Computed values

Formula  System  Functional  Remark  Result
InGaZnO4 (amorphous)  O atom (bonded to 1 Ga and 3 Zn at 1.82 to 2.16 Å), sample 5, generated by quenching, no defect introduced  r2SCAN  such values missed their lab check; a learned potential made the glass  C_Q (e²qQ/h) of ¹⁷O -2.36 MHz; quadrupole asymmetry parameter η 0.60
amorphous indium gallium zinc oxide with an atomic ratio of In:Ga:Zn = 10:1:1  O atom (bonded to 4 In at 2.14 to 2.22 Å), sample 3, generated by quenching, no defect introduced  r2SCAN  such values missed their lab check; a learned potential made the glass; the sign means little, as η is near 1  C_Q (e²qQ/h) of ¹⁷O -1.61 MHz; quadrupole asymmetry parameter η 0.91
amorphous In-Ga-Zn oxide (In:Ga:Zn = 4:2:3)  O atom (bonded to 2 In and 2 Zn; 2.94 Å from the defect) at interstitial H (charge -1; as a hydroxyl; nearest metals In at 2.3 Å, In at 2.5 Å, Zn at 2.5 Å, In at 2.6 Å and In at 2.8 Å)  LAK on r2SCAN geometries  such values missed their lab check; a learned potential made the glass; metals trap two of the electrons, and in HSE06 such forms are almost never as stable as charge +1  C_Q (e²qQ/h) of ¹⁷O 2.96 MHz
amorphous indium gallium zinc oxide with an atomic ratio of In:Ga:Zn = 1:3:2  O atom (bonded to 1 Ga and 2 Zn; 2.73 Å from the defect) at interstitial H (charge -1; as a hydroxyl; nearest metals Zn at 2.3 Å, Ga at 2.4 Å, Ga at 2.4 Å, In at 2.8 Å and In at 3.2 Å)  HSE06 on r2SCAN geometries  such values missed their lab check; a learned potential made the glass; metals trap two of the electrons, and in HSE06 such forms are almost never as stable as charge +1; includes a lasting rearrangement of the glass  C_Q (e²qQ/h) of ¹⁷O 4.62 MHz
amorphous InGaO_x (In/Ga = 1/1)  O atom (bonded to 4 In; 3.03 Å from the defect) at an O vacancy (charge 0; the missing O was bonded to 3 In and 1 Ga; nearest metals Ga at 1.8 Å, In at 1.8 Å, In at 2.2 Å, In at 2.5 Å and Ga at 3.3 Å)  LAK on r2SCAN geometries  such values missed their lab check; a learned potential made the glass  C_Q (e²qQ/h) of ¹⁷O 4.42 MHz
amorphous indium gallium zinc oxide with an atomic ratio of In:Ga:Zn = 2:1:3  O atom (bonded to 1 In, 1 Ga and 2 Zn; 3.38 Å from the defect) at an O vacancy (charge 0; the missing O was bonded to 2 In and 1 Zn; nearest metals Zn at 1.7 Å, In at 1.9 Å, In at 2.1 Å, In at 3.3 Å and Zn at 3.5 Å)  r2SCAN  such values missed their lab check; a learned potential made the glass; it may ionize in a larger cell  C_Q (e²qQ/h) of ¹⁷O -1.60 MHz; quadrupole asymmetry parameter η 0.66
amorphous indium gallium zinc oxide with an atomic ratio of In:Ga:Zn = 2:1:1  O atom (bonded to 3 In and 1 Zn; 3.14 Å from the defect) at an O vacancy (charge +2; the missing O was bonded to 3 In and 1 Zn; nearest metals In at 2.4 Å, Zn at 2.5 Å, In at 2.6 Å, In at 2.6 Å and In at 3.4 Å)  HSE06 on r2SCAN geometries  such values missed their lab check; a learned potential made the glass  C_Q (e²qQ/h) of ¹⁷O -2.98 MHz
amorphous InZnO_x (In/Zn = 1/3)  O atom (bonded to 2 In and 2 Zn; to 1 In and 3 Zn without the defect; 2.68 Å from the defect) at an O vacancy (charge +2; the missing O was bonded to 1 In and 3 Zn; nearest metals Zn at 2.1 Å, In at 2.2 Å, Zn at 2.3 Å, Zn at 2.4 Å and In at 3.4 Å)  HSE06 on r2SCAN geometries  such values missed their lab check; a learned potential made the glass; includes a lasting rearrangement of the glass; the sign means little, as η is near 1  C_Q (e²qQ/h) of ¹⁷O 2.91 MHz
amorphous In-Ga oxide (In:Ga = 2:1)  O atom (bonded to 4 In at 2.12 to 2.30 Å), defect-free, quenched sample 2  r2SCAN with semicore states  such values missed their lab check; a learned potential made the glass  C_Q (e²qQ/h) of ¹⁷O -2.00 MHz
amorphous indium gallium zinc oxide with an atomic ratio of In:Ga:Zn = 1:1:2  O atom (bonded to 2 In, 1 Ga and 1 Zn; 2.65 Å from the defect) at interstitial H (charge -1; as H on metal; nearest metals Zn at 1.5 Å, In at 2.0 Å, In at 3.3 Å, Zn at 3.6 Å and In at 3.7 Å)  HSE06 on r2SCAN geometries  such values missed their lab check; a learned potential made the glass; usually not the lowest form at this charge; includes a lasting rearrangement of the glass  C_Q (e²qQ/h) of ¹⁷O 3.57 MHz
amorphous indium gallium zinc oxide with an atomic ratio of In:Ga:Zn = 2:2:1  O atom (of a hydroxyl; neighbours Zn at 2.02 Å (which has 4 O), Ga at 2.03 Å (5 O), In at 2.30 Å (6 O); H at 0.971 Å; 0.97 Å from the defect) at interstitial H (charge +1; as a hydroxyl; nearest metals Ga at 2.4 Å, In at 2.5 Å, Ga at 2.5 Å, Zn at 2.6 Å and Ga at 2.9 Å)  LAK on r2SCAN geometries  such values missed their lab check; a learned potential made the glass  C_Q (e²qQ/h) of ¹⁷O -5.99 MHz; quadrupole asymmetry parameter η 0.44
amorphous indium gallium zinc oxide with an atomic ratio of In:Ga:Zn = 1:1:4  O atom (bonded to 1 In and 3 Zn at 1.94 to 2.18 Å), sample 3, generated by quenching, no defect introduced  HSE06 on r2SCAN geometries  such values missed their lab check; a learned potential made the glass  C_Q (e²qQ/h) of ¹⁷O 2.38 MHz
amorphous GaZnO_x (Ga/Zn = 1/2)  O atom (bonded to 2 Ga and 2 Zn at 1.87 to 2.45 Å), sample 1, generated by quenching, no defect introduced  r2SCAN with semicore states  such values missed their lab check; a learned potential made the glass  C_Q (e²qQ/h) of ¹⁷O -2.23 MHz
amorphous GaZnO_x (Ga/Zn = 2/1)  O atom (bonded to 2 Ga at 1.84 to 1.89 Å), sample 2, generated by quenching, no defect introduced  r2SCAN  such values missed their lab check; a learned potential made the glass  C_Q (e²qQ/h) of ¹⁷O 4.55 MHz; quadrupole asymmetry parameter η 0.50
amorphous In-Ga-Zn oxide (In:Ga:Zn = 3:1:2)  O atom (bonded to 3 In and 1 Zn at 2.02 to 2.26 Å) (the 3rd highest in coupling of 3 such), defect-free, quenched sample 4  r2SCAN  such values missed their lab check; a learned potential made the glass  C_Q (e²qQ/h) of ¹⁷O -2.10 MHz; quadrupole asymmetry parameter η 0.38
amorphous InGaO_x (In/Ga = 1/5)  O atom (bonded to 3 Ga at 1.85 to 1.96 Å) (the lower in coupling of 2 such), sample 1, generated by quenching, no defect introduced  HSE06 on r2SCAN geometries  such values missed their lab check; a learned potential made the glass  C_Q (e²qQ/h) of ¹⁷O 5.01 MHz